Simulation summary

When the (010) surface of rhombohedral lead cadmium tin selenide (Pb2Cd2SnSe5) [R-3m, No. 166] (8.4-Å-thick slab) is calculated with mBEEF, the ionization energy is 5.05 eV. When In3Ga2Al3As8 [P222] is calculated with r2SCAN meta-GGA, the lattice constant a is 5.820 Å, the lattice constant b is 5.831 Å and the lattice constant c is 11.70 Å. When the (10-11) surface of rhombohedral Ir3Sn4 intermetallic [R-3m, No. 166] (3.6-Å-thick slab) is calculated with optPBE-vdW, the calculated band gap is 0.00 eV. We ran HSE06 hybrid DFT on an In substitutional on Hg (In_Hg) in monoclinic Cu2HgSnSTe3 [Cm, No. 8] (substitution level 1/4) and found that its substitution energy is 0.07 eV.